DFT results

| Compound | Space group | Case | Theory | Result | measured |
|---|---|---|---|---|---|
| V2TaMn3 | P4/mmm | - | GGA-PBEsol | volumetric mass density 10.09 g cm⁻³; mean nearest-neighbour distance 2.499 Å; lattice parameter a 2.905 Å; c lattice constant 8.729 Å; V-site bond length averaged over the 14 nearest neighbours 2.662 Å | - |
| Ca3In2Ge4 | C2/m | - | r²SCAN | volumetric mass density 4.848 g cm⁻³; mean nearest-neighbour distance 2.779 Å; lattice parameter a 12.49 Å; length of lattice vector b 4.182 Å; c lattice constant 9.087 Å; cell angle beta (conventional cell) 112.5 deg | - |
| Cu4AgGa | Cmmm | - | r²SCAN | volumetric mass density 9.206 g cm⁻³; mean nearest-neighbour distance 2.516 Å; lattice parameter a 4.265 Å; length of lattice vector b 8.661 Å; c lattice constant 4.216 Å; Cu-site bond length averaged over the 14 nearest neighbours 2.730 Å | - |
| NbWMo2Se8 | Imm2 | - | r²SCAN+D3(BJ) | volumetric mass density 7.311 g cm⁻³; mean nearest-neighbour distance 2.535 Å; lattice parameter a 3.344 Å; length of lattice vector b 25.82 Å; c lattice constant 5.789 Å; Nb-site bond length averaged over the 6 nearest neighbours 2.573 Å | - |
| CrN | I4/mmm | - | GGA-PBEsol | volumetric mass density 6.492 g cm⁻³; mean nearest-neighbour distance 2.030 Å; lattice parameter a 2.884 Å; c lattice constant 4.059 Å; Cr-site bond length averaged over the 6 nearest neighbours 2.036 Å | CrN (fcc, Fm-3m): density 6.12 g/cm³ |
| MgGeAl2In2O8 | Cm | - | r²SCAN | volumetric mass density 5.285 g cm⁻³; mean nearest-neighbour distance 1.905 Å; lattice parameter a 9.799 Å; length of lattice vector b 6.292 Å; c lattice constant 6.072 Å; cell angle beta (conventional cell) 121.4 deg | - |
| Ag2Cu4Au3Sn3 | P3m1 | - | GGA-PBEsol | volumetric mass density 11.72 g cm⁻³; mean nearest-neighbour distance 2.686 Å; lattice parameter a 4.568 Å; c lattice constant 11.11 Å; Au-site bond length averaged over the 14 nearest neighbours 3.008 Å | - |
| V4PbC2As | P-6m2 | - | r²SCAN | volumetric mass density 8.180 g cm⁻³; mean nearest-neighbour distance 2.227 Å; lattice parameter a 3.128 Å; c lattice constant 12.22 Å; Pb-site bond length averaged over the 12 nearest neighbours 3.043 Å | - |
| Ti5S4Se6 | Cm | ordering with Cm symmetry, 50% of pairs unlike | r²SCAN+D3(BJ) | volumetric mass density 4.486 g cm⁻³; mean nearest-neighbour distance 2.459 Å; lattice parameter a 13.28 Å; length of lattice vector b 3.479 Å; c lattice constant 13.48 Å; cell angle beta (conventional cell) 90.48 deg | - |
| In3GaBP5 | R3m | - | r²SCAN | volumetric mass density 4.413 g cm⁻³; mean nearest-neighbour distance 2.335 Å; lattice parameter a 3.936 Å; c lattice constant 48.80 Å; average first-shell bond length around the P site 2.429 Å | - |
| EuCu4Sn2 | I4/mcm | - | GGA-PBEsol | volumetric mass density 8.681 g cm⁻³; mean nearest-neighbour distance 2.629 Å; lattice parameter a 7.983 Å; c lattice constant 7.727 Å; Eu-site bond length averaged over the 18 nearest neighbours 3.423 Å | - |
| In5SnAsP2Te | P1 | - | r²SCAN | volumetric mass density 5.270 g cm⁻³; mean nearest-neighbour distance 2.634 Å; lattice parameter a 6.235 Å; length of lattice vector b 7.587 Å; c lattice constant 7.649 Å; P-site bond length averaged over the 4 nearest neighbours 2.581 Å | - |